Calculated properties

* Ga6Ge2BiAs3 (#8), (1 1 0) slab: r2SCAN E_surf 0.52 J m-2
* TiTa2W3Re4 (R-3m), (10-10) surface: r2SCAN E_surf 3.61 J m-2
* ordered Mn2Ge0.5Si0.5 (#99), (0 0 1) slab: r2SCAN E_surf 1.20 J m-2
* TaMgLaCaO6 (#7), (1 0 -1) slab: r2SCAN E_surf 1.44 J m-2
* Ge2Si (#51), (1 1 1) slab: r2SCAN E_surf 1.28 J m-2
* Cr2Si (#140), (3 1 2) slab: r2SCAN E_surf 1.74 J m-2
* Zn2CuRhSb2 (#122), (2 1 3) slab: r2SCAN+rVV10 E_surf 1.16 J m-2
* CdIr5NiMgB2 (#10), (1 0 2) slab, without spin polarization: r2SCAN E_surf 2.14 J m-2
* Ba4AgHgGeSb (P4/mmm), (100) surface: r2SCAN E_surf 0.49 J m-2
* Ir8Ta5Ti3Li3Si8 (#160), (11-20) slab: r2SCAN E_surf 2.42 J m-2
* Ga4Ni (#139), (1 0 3) slab, without spin polarization: r2SCAN E_surf 0.92 J m-2
* TlAg16Ga7B8O32 (I-4), (110) surface: r2SCAN E_surf 0.66 J m-2
* IrY2 (#225), (2 1 1) slab: r2SCAN E_surf 1.10 J m-2
* ZrPb2 (P6222), (0001) surface: r2SCAN E_surf 0.99 J m-2
* Rh2YB2 (#70), (1 1 0) slab: r2SCAN E_surf 1.73 J m-2
* CO2Te2F12 (#12), (0 1 0) slab: r2SCAN+rVV10 E_surf 0.11 J m-2
* Ga2TeSe (P63mc), (10-13) surface: r2SCAN+rVV10 (remark: may be polar) E_surf 0.64 J m-2
* Ni2RbP4 (#139), (3 2 1) slab, without spin polarization: PBEsol E_surf 0.63 J m-2
* Al2Mg3Si3O12 garnet, (1 0 0) slab: r2SCAN (remark: may be polar) E_surf 1.94 J m-2
* Sr3NTe (#221), (1 1 0) slab: PBEsol E_surf 0.35 J m-2
* Sc8C2N3 (#12), (2 2 1) slab: r2SCAN E_surf 1.25 J m-2
* Cd2PbO4 (#55), (1 1 1) slab: r2SCAN E_surf 0.91 J m-2
* YSb3S4Br4 (#6), (1 0 0) slab: r2SCAN E_surf 0.10 J m-2
* α-lanthanum, (10-12) slab: r2SCAN E_surf 0.76 J m-2